First-principles data

TaW2Se4Te2 in P3m1, No. 156 was studied in DFT-LDA (remark: doubtful: it includes the strain energy of another functional's geometry), where its formation energy per atom equals -0.44 eV/atom.